Relaxed structures from a DFT study of a Ge vacancy near the interface of SiO2 on relaxed Si0.25Ge0.75(001)

They can include metastable forms and reference structures, such as a clean host or a free molecule. Learned potentials proposed many of the starting structures, and made any amorphous part.

A periodic cell (Ge69H4O72Si66), relaxed in r2SCAN:
211
Lattice="11.2212 0 0 0 11.2212 0 0.0683 0.5976 30.4881" pbc="T T T"
O 10.595 5.547 0.121
O 3.537 11.226 0.389
Ge 6.692 1.184 0.487
Ge 1.764 7.334 0.541
O 5.293 9.353 0.492
O 11.127 0.623 0.61
Si 4.743 4.879 0.704
Si 6.649 6.392 0.67
Si 10.154 10.534 0.858
Si 9.641 4.533 0.955
Si 1.014 1.767 1.06
Si 5.863 8.374 1.681
Si 2.785 0.43 1.819
Ge 5.72 2.994 1.867
Ge 0.149 8.676 1.883
Ge 8.333 0.205 2.045
Ge 2.817 5.575 2.029
Ge 8.246 5.813 2.304
Ge 11.103 3.364 2.509
Ge 4.277 7.196 3.178
Ge 4.248 1.629 3.267
Ge 9.876 7.275 3.325
Ge 7.073 9.779 3.275
Ge 1.6 10.035 3.277
Ge 9.691 1.639 3.509
Ge 7.025 4.197 3.582
Ge 11.157 5.43 4.446
Ge 0.024 0.13 4.693
Ge 5.565 5.757 4.743
Si 2.912 8.548 4.652
Ge 5.589 11.243 4.667
Si 2.926 2.94 4.759
Si 8.494 8.574 4.804
Si 8.373 2.885 5.005
Ge 1.444 7.001 5.876
Ge 1.423 1.594 6.066
Si 4.195 4.361 6.135
Ge 7.061 7.145 6.109
Si 4.195 9.907 6.098
Si 9.871 9.945 6.12
Ge 6.959 1.414 6.18
Si 9.809 4.321 6.161
Ge 0.029 8.448 7.407
Ge 5.574 2.896 7.53
Ge 11.236 2.957 7.53
Ge 2.795 5.73 7.499
Ge 8.447 5.739 7.543
Ge 5.624 8.563 7.506
Ge 2.842 11.334 7.493
Ge 8.472 11.293 7.554
Ge 7.039 4.297 8.945
Ge 4.201 7.158 8.921
Ge 1.43 9.877 8.893
Ge 4.173 1.538 8.982
Ge 9.837 1.536 8.958
Ge 1.427 4.327 8.963
Ge 9.83 7.158 8.957
Ge 7.042 9.918 8.966
Si 8.462 2.932 10.349
Ge 5.59 5.714 10.333
Si 2.845 8.547 10.343
Ge 11.237 11.298 10.347
Si 2.821 2.959 10.37
Ge 11.208 5.707 10.368
Si 8.428 8.55 10.355
Ge 5.63 11.343 10.376
Ge 1.446 1.553 11.749
Si 4.196 4.332 11.736
Si 9.81 4.299 11.745
Ge 1.436 7.128 11.726
Ge 7.015 7.145 11.727
Si 4.222 9.926 11.719
Si 9.793 9.924 11.708
Ge 7.072 1.573 11.761
Ge 5.645 3.029 13.136
Ge 8.413 5.698 13.112
Ge 11.168 8.515 13.067
Ge 2.896 11.351 13.123
Ge 11.228 2.963 13.175
Ge 2.816 5.688 13.175
Ge 5.578 8.541 13.158
Ge 8.475 11.335 13.156
Ge 1.378 9.931 14.399
Ge 9.813 7.066 14.537
Ge 4.329 1.577 14.552
Ge 9.832 1.572 14.612
Ge 4.13 7.158 14.613
Ge 7.071 9.897 14.558
Ge 1.43 4.31 14.692
Ge 6.991 4.444 14.654
Si 8.492 8.511 15.926
Si 2.654 8.571 15.898
Ge 0.078 11.324 15.941
Si 2.87 2.846 16.014
Si 8.42 3.004 15.956
Ge 5.753 11.352 15.986
Ge 11.228 5.793 16.111
Ge 5.569 5.905 16.125
Ge 3.765 10.344 17.015
Si 2.038 0.84 17.118
Si 10.299 9.495 17.104
Si 0.825 7.812 17.245
Si 7.223 1.546 17.329
Si 4.265 4.27 17.339
Si 7.051 7.382 17.447
Ge 9.894 4.183 17.468
H 10.914 3.135 17.939
O 8.455 0.916 18.254
O 7.744 6.258 18.388
Si 5.543 2.654 18.526
O 3.322 5.08 18.459
O 6.493 8.526 18.505
H 3.968 9.98 18.483
O 9.88 9.93 18.643
O 1.87 0.801 18.78
O 1.023 7.682 18.895
O 4.389 1.565 18.968
Si 8.883 5.475 19.222
Si 9.013 11.094 19.363
O 0.915 5.186 19.605
Si 2.951 1.573 19.714
Si 2.419 4.626 19.728
O 2.337 3.045 19.828
O 9.959 6.57 19.769
O 6.158 3.237 19.907
Si 0.342 6.66 19.956
Si 6.656 9.188 19.982
O 7.683 10.431 20.011
O 9.97 0.614 20.463
O 8.15 4.81 20.516
O 5.206 9.709 20.52
Si 6.677 4.31 20.978
O 5.605 5.521 21.035
O 3.015 5.152 21.123
O 7.2 8.1 21.071
O 3.185 1.004 21.191
O 3.952 7.555 21.332
O 0.711 7.062 21.469
Si 4.228 6.013 21.715
Si 4.418 9.035 21.78
Si 10.543 11.468 21.948
O 3.124 9.87 22.247
O 10.078 9.935 22.153
O 0.932 11.499 22.202
O 6.753 3.55 22.385
Si 2.541 11.384 22.401
Si 6.966 8.092 22.68
O 9.838 1.216 23.03
O 5.542 8.848 22.962
Si 0.509 6.812 23.051
O 6.942 6.563 23.19
O 4.215 5.808 23.32
O 11.058 5.382 23.393
O 8.143 8.825 23.487
Si 9.719 9.138 23.504
O 10.671 7.868 23.621
O 3.062 0.708 23.834
O 1.914 6.958 23.83
Si 6.5 3.117 23.914
O 5.096 2.353 24.116
Si 9.231 1.937 24.344
O 7.625 2.026 24.294
O 9.8 3.423 24.407
Si 3.209 6.273 24.51
Si 10.145 4.957 24.665
Si 7.208 5.973 24.681
O 6.575 4.481 24.802
O 8.808 5.851 24.846
O 10.018 10.022 24.784
Si 4.04 1.425 24.916
O 2.801 4.98 25.377
O 3.948 7.358 25.45
O 9.618 1.164 25.709
O 6.56 7.037 25.73
O 3.13 2.408 25.82
O 4.784 11.602 25.928
O 10.991 5.116 26.026
Si 10.284 10.957 26.036
O 0.657 11.143 26.246
Si 3.217 3.878 26.478
Si 5.2 7.6 26.453
O 5.199 9.172 26.872
O 4.689 4.184 27.067
Si 4.53 10.621 27.214
O 9.663 10.246 27.351
O 2.925 10.529 27.392
Si 10.741 5.115 27.617
Si 1.485 11.185 27.638
O 2.244 3.928 27.749
O 5.041 6.707 27.794
O 9.221 5.576 27.947
O 1.478 1.472 28.192
O 10.988 3.616 28.222
Si 5.254 5.154 28.229
O 0.547 6.196 28.261
O 6.809 4.729 28.388
Si 1.232 3.009 28.594
O 5.078 11.2 28.647
Si 10.362 9.821 28.747
O 0.706 10.261 28.713
O 10.342 8.243 29.048
Si 8.091 5.412 29.088
O 4.491 4.968 29.64
Si 0.201 7.118 29.562
H 7.476 2.287 29.729
O 7.563 6.833 29.715
O 9.607 10.649 29.908
O 1.493 3.168 30.181
O 8.71 4.478 30.287
Si 5.077 11.389 30.283
H 2.807 8.969 30.456

A periodic cell (Ge69H4O72Si66), relaxed in r2SCAN:
211
Lattice="11.2212 0 0 0 11.2212 0 0.0683 0.5976 30.4881" pbc="T T T"
O 10.687 5.17 0.232
O 3.459 0.085 0.381
O 11.162 0.291 0.398
Ge 6.647 1.175 0.395
Ge 1.713 7.316 0.51
O 5.187 9.386 0.517
Si 4.823 4.879 0.732
Si 6.71 6.453 0.684
Si 10.058 10.347 0.766
Si 9.528 4.303 0.999
Si 0.726 1.562 1.105
Si 5.901 8.474 1.684
Si 2.735 0.497 1.828
Ge 8.388 0.333 1.918
Ge 5.728 2.972 1.861
Ge 0.134 8.64 1.888
Ge 2.962 5.797 1.951
Ge 8.345 5.857 2.292
Ge 9.985 2.198 2.602
Ge 1.395 4.198 3.045
Ge 4.362 7.329 3.24
Ge 7.132 9.938 3.234
Ge 1.622 10.055 3.211
Ge 4.227 1.686 3.295
Ge 9.961 7.29 3.396
Ge 7.051 4.272 3.517
Ge 5.662 0.152 4.609
Ge 0.146 0.279 4.591
Ge 0.186 5.735 4.617
Si 8.704 3.017 4.673
Si 2.886 3.135 4.663
Si 2.985 8.688 4.699
Si 8.549 8.686 4.729
Ge 5.626 5.842 4.767
Ge 7.207 1.566 5.957
Ge 1.534 1.689 6.033
Ge 1.544 7.239 6.004
Si 9.93 10.1 6.023
Si 4.258 4.417 6.106
Si 9.98 4.434 6.072
Ge 7.149 7.247 6.075
Si 4.306 10.047 6.087
Ge 5.752 3.02 7.399
Ge 0.124 8.667 7.423
Ge 2.912 0.208 7.474
Ge 8.546 0.193 7.478
Ge 0.107 3.036 7.49
Ge 2.898 5.828 7.498
Ge 8.545 5.803 7.471
Ge 5.701 8.65 7.481
Ge 4.317 1.649 8.885
Ge 9.913 1.633 8.915
Ge 1.507 4.418 8.932
Ge 7.135 4.39 8.902
Ge 4.285 7.253 8.914
Ge 9.906 7.266 8.887
Ge 1.518 10.024 8.921
Ge 7.121 10.027 8.913
Ge 5.695 0.208 10.33
Si 2.931 3.044 10.307
Si 8.536 3.02 10.316
Ge 0.056 5.804 10.323
Ge 5.676 5.798 10.306
Si 2.911 8.632 10.335
Si 8.498 8.639 10.304
Ge 0.082 11.421 10.346
Ge 7.138 1.649 11.724
Ge 1.535 1.655 11.72
Si 4.269 4.416 11.703
Si 9.877 4.388 11.709
Ge 1.498 7.205 11.705
Ge 7.088 7.236 11.7
Si 4.292 10.012 11.696
Si 9.862 10.002 11.675
Ge 11.217 8.58 13.046
Ge 0.073 3.052 13.147
Ge 5.702 3.094 13.102
Ge 8.474 5.773 13.087
Ge 5.634 8.614 13.138
Ge 2.948 11.419 13.102
Ge 8.528 11.398 13.123
Ge 2.869 5.753 13.151
Ge 1.427 9.987 14.383
Ge 4.379 1.646 14.523
Ge 9.861 7.134 14.53
Ge 7.128 9.963 14.54
Ge 9.886 1.635 14.575
Ge 7.045 4.503 14.621
Ge 4.177 7.223 14.592
Ge 1.475 4.383 14.68
Si 8.457 3.048 15.93
Si 2.686 8.616 15.896
Si 8.521 8.56 15.927
Ge 0.108 11.371 15.918
Si 2.903 2.894 15.986
Ge 5.793 11.413 15.956
Ge 0.04 5.85 16.116
Ge 5.605 5.942 16.094
Ge 3.811 10.396 16.984
Si 2.072 0.879 17.084
Si 10.324 9.549 17.106
Si 7.244 1.601 17.317
Si 4.295 4.305 17.309
Si 0.851 7.863 17.268
Si 7.068 7.404 17.439
Ge 9.918 4.215 17.455
H 10.938 3.162 17.914
O 8.451 0.961 18.266
O 3.358 5.128 18.426
O 7.758 6.269 18.37
Si 5.547 2.686 18.516
O 6.487 8.513 18.519
H 4.022 10.043 18.453
O 9.883 9.982 18.64
O 1.894 0.811 18.746
O 1.016 7.712 18.926
O 4.417 1.572 18.968
Si 8.875 5.476 19.224
Si 8.985 11.118 19.366
O 0.929 5.188 19.513
Si 2.964 1.586 19.688
Si 2.436 4.646 19.669
O 2.364 3.064 19.751
O 9.96 6.561 19.773
O 6.117 3.291 19.905
Si 0.344 6.638 19.942
Si 6.633 9.186 19.992
O 7.649 10.44 19.987
O 9.908 0.621 20.503
O 8.118 4.835 20.521
O 5.17 9.681 20.521
Si 6.648 4.332 20.999
O 2.998 5.151 21.082
O 5.581 5.542 21.118
O 7.188 8.131 21.11
O 3.141 1.032 21.18
O 3.904 7.551 21.416
O 0.714 6.918 21.484
Si 4.172 5.999 21.76
Si 4.382 9.043 21.8
Si 10.492 11.437 21.971
O 10.089 9.879 22.135
O 3.086 9.895 22.233
O 0.881 11.521 22.193
O 6.726 3.535 22.391
Si 2.49 11.404 22.384
Si 6.936 8.139 22.719
Si 0.403 6.655 23.046
O 5.508 8.89 22.985
O 9.75 1.122 23.088
O 6.918 6.61 23.234
O 10.973 5.208 23.398
O 4.074 5.73 23.356
O 10.464 7.666 23.486
O 8.1 8.909 23.523
Si 9.705 9.063 23.469
O 2.979 0.72 23.829
Si 6.416 3.111 23.916
O 1.759 6.859 23.904
O 5.019 2.332 24.115
O 7.551 2.047 24.329
Si 9.137 1.808 24.422
O 9.833 3.238 24.62
Si 3.091 6.216 24.561
Si 10.088 4.816 24.706
Si 7.136 5.942 24.699
O 6.422 4.486 24.789
O 10.218 9.843 24.754
Si 3.954 1.418 24.922
O 8.722 5.676 24.857
O 3.874 7.343 25.418
O 2.707 4.973 25.516
O 9.364 0.87 25.722
O 3.044 2.391 25.84
O 6.501 7.009 25.76
O 4.679 11.579 25.93
O 10.951 5.113 26.036
Si 10.213 10.76 26.053
Si 5.116 7.584 26.435
O 0.523 11.178 26.352
Si 3.116 3.823 26.576
O 5.113 9.154 26.859
O 4.596 4.127 27.144
Si 4.425 10.593 27.211
O 9.633 9.894 27.301
O 2.823 10.473 27.4
Si 10.698 5.012 27.62
Si 1.378 11.094 27.721
O 4.917 6.694 27.773
O 2.182 3.775 27.884
O 9.202 5.534 27.966
O 10.885 3.476 28.146
Si 5.185 5.16 28.231
O 6.754 4.779 28.319
O 0.545 6.002 28.34
O 1.4 1.344 28.369
O 4.968 11.176 28.643
Si 1.091 2.893 28.685
Si 10.297 9.537 28.74
O 0.621 10.05 28.706
Si 8.026 5.426 29.061
O 10.308 7.98 29.166
H 7.301 2.324 29.588
O 4.493 5.009 29.681
Si 0.179 6.856 29.676
O 7.53 6.86 29.683
O 9.484 10.372 29.858
O 1.143 3.122 30.297
O 8.552 4.465 30.279
H 2.693 8.913 30.291
Si 4.986 11.416 30.272

A periodic cell (Ge69H4O72Si66, charge +1, net moment 1 μB), relaxed in r2SCAN:
211
Lattice="11.2212 0 0 0 11.2212 0 0.0683 0.5976 30.4881" pbc="T T T"
O 10.609 5.603 0.107
Ge 1.69 7.505 0.404
O 3.539 11.218 0.401
Ge 6.673 1.198 0.496
O 5.294 9.352 0.498
O 11.123 0.631 0.581
Si 4.786 4.825 0.653
Si 6.662 6.392 0.657
Si 10.133 10.56 0.844
Si 9.671 4.56 0.926
Si 1.021 1.762 1.027
Si 5.886 8.383 1.677
Si 2.772 0.422 1.819
Ge 2.936 5.873 1.763
Ge 5.69 2.977 1.907
Ge 0.111 8.714 1.885
Ge 8.34 0.248 2.045
Ge 8.254 5.797 2.294
Ge 11.141 3.378 2.47
Ge 4.315 7.239 3.24
Ge 4.214 1.611 3.296
Ge 9.868 7.273 3.325
Ge 7.095 9.802 3.275
Ge 1.591 10.033 3.282
Ge 9.725 1.667 3.517
Ge 7.029 4.192 3.577
Ge 11.175 5.455 4.465
Ge 0.017 0.116 4.705
Si 2.898 8.562 4.677
Ge 5.593 11.234 4.682
Ge 5.558 5.72 4.757
Si 8.486 8.569 4.807
Si 2.927 2.832 4.88
Si 8.382 2.889 5.007
Ge 1.45 7.009 5.905
Ge 1.399 1.533 6.139
Ge 7.052 7.133 6.111
Si 4.2 9.904 6.118
Si 9.86 9.935 6.131
Ge 6.967 1.414 6.182
Si 4.175 4.343 6.16
Si 9.823 4.316 6.164
Ge 0.021 8.448 7.427
Ge 5.576 2.878 7.548
Ge 2.787 5.719 7.524
Ge 8.449 5.732 7.546
Ge 5.622 8.546 7.521
Ge 2.849 11.297 7.545
Ge 11.224 2.947 7.561
Ge 8.466 11.286 7.567
Ge 4.199 7.147 8.94
Ge 1.423 9.854 8.928
Ge 4.176 1.526 9.004
Ge 9.826 1.522 8.979
Ge 1.42 4.316 8.985
Ge 7.04 4.29 8.952
Ge 9.825 7.149 8.968
Ge 7.037 9.909 8.977
Ge 5.59 5.701 10.347
Si 2.819 2.948 10.387
Si 8.454 2.92 10.364
Ge 11.201 5.699 10.384
Si 2.841 8.526 10.367
Si 8.424 8.54 10.366
Ge 5.631 11.329 10.396
Ge 11.231 11.288 10.367
Si 4.195 4.321 11.75
Ge 1.431 7.112 11.747
Ge 7.012 7.136 11.739
Si 4.217 9.914 11.734
Si 9.787 9.912 11.723
Ge 1.443 1.543 11.764
Ge 7.068 1.563 11.78
Si 9.803 4.289 11.757
Ge 8.408 5.688 13.124
Ge 11.164 8.504 13.081
Ge 2.894 11.342 13.136
Ge 5.642 3.019 13.152
Ge 11.224 2.954 13.186
Ge 2.814 5.674 13.19
Ge 5.575 8.529 13.169
Ge 8.473 11.325 13.172
Ge 1.376 9.923 14.408
Ge 9.81 7.053 14.546
Ge 4.326 1.567 14.566
Ge 9.83 1.565 14.625
Ge 4.128 7.146 14.624
Ge 7.067 9.885 14.568
Ge 1.429 4.298 14.706
Ge 6.987 4.436 14.669
Si 8.49 8.498 15.93
Si 2.654 8.564 15.903
Ge 0.077 11.316 15.948
Si 2.87 2.837 16.027
Si 8.421 2.999 15.968
Ge 5.749 11.339 15.995
Ge 11.225 5.78 16.12
Ge 5.565 5.898 16.138
Ge 3.762 10.334 17.026
Si 2.036 0.831 17.127
Si 10.296 9.484 17.104
Si 0.825 7.804 17.243
Si 7.22 1.535 17.332
Si 4.262 4.266 17.356
Ge 9.895 4.175 17.484
Si 7.052 7.373 17.454
H 10.918 3.126 17.945
O 8.456 0.9 18.244
O 7.745 6.247 18.39
Si 5.545 2.647 18.536
O 3.312 5.075 18.467
O 6.497 8.523 18.5
H 3.968 9.968 18.492
O 9.878 9.915 18.641
O 1.866 0.796 18.785
O 1.024 7.681 18.888
O 4.382 1.566 18.969
Si 8.886 5.476 19.235
Si 9.016 11.085 19.36
O 0.912 5.194 19.626
Si 2.945 1.573 19.719
Si 2.412 4.624 19.742
O 2.324 3.042 19.83
O 9.958 6.578 19.771
O 6.18 3.217 19.911
Si 0.341 6.674 19.962
Si 6.659 9.182 19.981
O 7.687 10.425 20.012
O 9.981 0.611 20.445
O 8.156 4.807 20.527
O 5.209 9.702 20.516
Si 6.684 4.298 20.984
O 5.606 5.504 21.023
O 3.015 5.143 21.134
O 7.203 8.086 21.061
O 3.187 1 21.192
O 3.961 7.545 21.328
O 0.707 7.11 21.466
Si 4.237 6.003 21.712
Si 4.425 9.025 21.776
Si 10.548 11.469 21.933
O 10.059 9.946 22.148
O 3.13 9.859 22.243
O 0.936 11.482 22.197
O 6.751 3.541 22.393
Si 2.545 11.371 22.397
Si 6.97 8.073 22.67
O 9.852 1.235 23.004
Si 0.524 6.858 23.049
O 5.551 8.837 22.957
O 6.933 6.544 23.183
O 4.235 5.802 23.32
O 11.05 5.436 23.372
O 8.157 8.782 23.48
Si 9.716 9.156 23.506
O 10.732 7.936 23.661
O 3.069 0.696 23.829
O 1.938 6.962 23.815
Si 6.512 3.106 23.923
O 5.106 2.349 24.14
O 7.634 2.007 24.293
Si 9.245 1.965 24.31
O 9.763 3.471 24.324
Si 3.221 6.266 24.499
Si 10.138 4.986 24.631
Si 7.213 5.972 24.677
O 6.608 4.47 24.812
O 9.945 10.075 24.779
Si 4.041 1.41 24.913
O 8.816 5.893 24.851
O 2.806 4.967 25.358
O 3.946 7.344 25.46
O 9.689 1.243 25.688
O 6.559 7.031 25.73
O 3.121 2.388 25.817
O 4.771 11.582 25.934
O 10.993 5.089 25.996
Si 10.279 11.004 26.015
O 0.661 11.111 26.229
Si 3.223 3.864 26.453
Si 5.2 7.588 26.454
O 5.188 9.154 26.897
O 4.705 4.158 27.033
Si 4.521 10.607 27.219
O 9.63 10.332 27.341
O 2.917 10.514 27.422
Si 10.748 5.115 27.581
Si 1.474 11.178 27.626
O 2.261 3.931 27.735
O 5.051 6.681 27.795
O 9.234 5.589 27.926
O 1.465 1.471 28.167
O 11.002 3.635 28.222
Si 5.278 5.122 28.189
O 0.538 6.222 28.221
O 6.834 4.708 28.365
Si 1.244 3.011 28.568
Si 10.319 9.859 28.72
O 0.671 10.276 28.711
O 5.076 11.194 28.653
O 10.282 8.27 28.985
Si 8.107 5.408 29.062
Si 0.153 7.16 29.489
O 4.532 4.9 29.612
H 7.442 2.341 29.748
O 7.56 6.821 29.703
O 9.573 10.653 29.911
O 1.522 3.159 30.158
O 8.745 4.491 30.267
Si 5.075 11.387 30.281
H 2.743 9.148 30.369

A periodic cell (Ge69H4O72Si66, charge +2), relaxed in r2SCAN:
211
Lattice="11.2212 0 0 0 11.2212 0 0.0683 0.5976 30.4881" pbc="T T T"
O 10.645 5.604 0.107
Ge 1.646 7.6 0.342
O 3.541 11.213 0.403
Ge 6.67 1.197 0.489
O 5.296 9.354 0.501
O 11.115 0.633 0.56
Si 4.844 4.754 0.617
Si 6.678 6.389 0.642
Si 10.122 10.568 0.832
Si 9.685 4.558 0.905
Si 1.017 1.758 1.008
Ge 3.203 6.162 1.569
Si 5.915 8.395 1.665
Si 2.767 0.424 1.813
Ge 5.692 2.94 1.944
Ge 0.094 8.735 1.903
Ge 8.343 0.263 2.042
Ge 8.265 5.779 2.288
Ge 11.135 3.369 2.457
Ge 4.188 1.6 3.317
Ge 4.376 7.279 3.337
Ge 9.863 7.271 3.33
Ge 7.101 9.821 3.284
Ge 1.591 10.046 3.287
Ge 9.732 1.667 3.529
Ge 7.038 4.188 3.578
Ge 11.181 5.452 4.464
Ge 0.021 0.12 4.721
Si 2.881 8.583 4.704
Ge 5.59 11.238 4.689
Ge 5.584 5.692 4.798
Si 8.485 8.573 4.811
Si 2.901 2.851 4.875
Si 8.386 2.887 5.017
Ge 1.447 7.01 5.922
Ge 7.062 7.141 6.129
Si 4.204 9.912 6.137
Si 9.858 9.936 6.139
Ge 6.967 1.412 6.191
Ge 1.407 1.536 6.153
Si 4.165 4.328 6.175
Si 9.829 4.316 6.171
Ge 0.019 8.453 7.438
Ge 2.789 5.716 7.535
Ge 5.622 8.548 7.536
Ge 5.578 2.876 7.56
Ge 11.225 2.945 7.571
Ge 8.457 5.735 7.558
Ge 2.851 11.3 7.564
Ge 8.467 11.286 7.577
Ge 1.425 9.856 8.939
Ge 4.179 1.527 9.018
Ge 9.826 1.522 8.989
Ge 1.419 4.316 8.994
Ge 7.042 4.289 8.958
Ge 4.198 7.148 8.95
Ge 9.829 7.151 8.98
Ge 7.038 9.912 8.987
Si 2.82 2.949 10.397
Si 8.454 2.92 10.373
Ge 5.593 5.7 10.355
Ge 11.205 5.701 10.395
Si 2.842 8.526 10.377
Si 8.425 8.541 10.377
Ge 5.634 11.329 10.411
Ge 11.232 11.289 10.377
Ge 7.012 7.138 11.746
Si 4.215 9.915 11.742
Si 9.786 9.914 11.731
Ge 1.443 1.544 11.773
Ge 7.068 1.567 11.79
Si 4.196 4.321 11.758
Si 9.803 4.291 11.763
Ge 1.432 7.114 11.757
Ge 8.407 5.686 13.131
Ge 11.163 8.504 13.089
Ge 2.893 11.343 13.144
Ge 5.642 3.021 13.163
Ge 11.222 2.954 13.193
Ge 2.815 5.675 13.198
Ge 5.573 8.529 13.178
Ge 8.474 11.326 13.181
Ge 1.374 9.925 14.414
Ge 4.325 1.566 14.572
Ge 9.828 1.567 14.633
Ge 4.128 7.146 14.632
Ge 9.808 7.052 14.552
Ge 7.065 9.885 14.572
Ge 1.428 4.298 14.712
Ge 6.986 4.438 14.677
Si 8.487 8.496 15.932
Si 2.653 8.564 15.906
Si 2.869 2.836 16.031
Si 8.421 3.002 15.975
Ge 0.075 11.315 15.952
Ge 5.746 11.338 15.999
Ge 11.222 5.777 16.126
Ge 5.564 5.896 16.144
Ge 3.761 10.333 17.03
Si 2.034 0.829 17.13
Si 10.292 9.482 17.106
Si 0.824 7.805 17.244
Si 7.218 1.534 17.334
Si 4.26 4.264 17.361
Ge 9.895 4.171 17.495
Si 7.051 7.37 17.46
H 10.922 3.121 17.944
O 8.456 0.895 18.235
O 7.745 6.24 18.387
Si 5.542 2.643 18.542
O 3.307 5.075 18.465
O 6.495 8.52 18.501
H 3.971 9.964 18.494
O 9.872 9.91 18.64
O 1.863 0.789 18.785
O 1.023 7.682 18.885
O 4.376 1.564 18.97
Si 8.884 5.476 19.244
Si 9.011 11.082 19.359
O 0.907 5.197 19.621
Si 2.938 1.571 19.72
Si 2.406 4.622 19.739
O 2.314 3.039 19.817
O 9.956 6.582 19.77
O 6.188 3.211 19.909
Si 0.339 6.676 19.961
Si 6.654 9.181 19.982
O 7.679 10.426 20.007
O 9.977 0.609 20.44
O 8.155 4.807 20.533
O 5.202 9.7 20.512
Si 6.683 4.293 20.987
O 5.604 5.496 21.023
O 3.012 5.134 21.132
O 7.198 8.087 21.063
O 3.178 1.002 21.194
O 3.957 7.538 21.317
O 0.711 7.114 21.462
Si 4.233 5.998 21.707
Si 4.415 9.019 21.769
Si 10.54 11.464 21.929
O 10.049 9.941 22.142
O 3.116 9.851 22.23
O 0.926 11.477 22.196
O 6.746 3.533 22.394
Si 2.535 11.362 22.391
Si 6.96 8.076 22.672
O 9.84 1.227 23
Si 0.517 6.857 23.043
O 5.538 8.835 22.954
O 6.925 6.546 23.186
O 4.228 5.802 23.315
O 11.042 5.431 23.354
O 8.144 8.787 23.485
Si 9.706 9.152 23.5
O 10.714 7.926 23.654
O 3.063 0.678 23.825
O 1.925 6.959 23.82
Si 6.505 3.099 23.924
O 5.099 2.34 24.145
O 7.628 2.003 24.302
Si 9.238 1.96 24.305
O 9.759 3.466 24.315
Si 3.213 6.264 24.493
Si 10.133 4.982 24.612
Si 7.208 5.966 24.674
O 6.599 4.465 24.811
O 9.948 10.069 24.774
Si 4.032 1.396 24.906
O 8.811 5.884 24.851
O 2.806 4.962 25.355
O 3.938 7.339 25.459
O 9.693 1.243 25.684
O 6.554 7.017 25.741
O 3.106 2.373 25.809
O 4.754 11.567 25.935
O 11 5.087 25.975
Si 10.276 11.002 26.005
O 0.657 11.101 26.235
Si 3.223 3.849 26.435
Si 5.192 7.575 26.451
O 5.179 9.138 26.912
O 4.714 4.128 27.01
Si 4.511 10.593 27.216
O 9.618 10.335 27.335
O 2.91 10.499 27.448
Si 10.763 5.115 27.555
Si 1.467 11.172 27.63
O 2.275 3.925 27.731
O 5.034 6.658 27.793
O 9.258 5.611 27.917
O 1.461 1.465 28.175
O 11.011 3.641 28.212
Si 5.291 5.097 28.152
O 0.554 6.223 28.202
O 6.855 4.711 28.328
Si 1.25 3.009 28.557
Si 10.302 9.859 28.709
O 0.654 10.275 28.719
O 5.075 11.188 28.651
Si 8.12 5.412 29.032
O 10.268 8.265 28.978
Si 0.142 7.155 29.456
O 4.572 4.84 29.592
O 7.56 6.82 29.689
H 7.433 2.369 29.753
O 9.553 10.636 29.914
O 1.525 3.166 30.151
O 8.756 4.502 30.245
H 2.719 9.24 30.34
Si 5.073 11.388 30.27
